- monoclinic ordered K$_{0.5}$Li$_{0.5}$NdMo$_2$O$_8$ (C2/c, No. 15): r2SCAN+rVV10 modulus of rigidity 28 GPa, Young modulus 71 GPa
- CaSO4 (Cmcm): DFT-PBE modulus of rigidity 30 GPa, Young modulus 76 GPa [observed: shear modulus 29.1 GPa (anhydrite), Young's modulus 79 GPa (anhydrite)]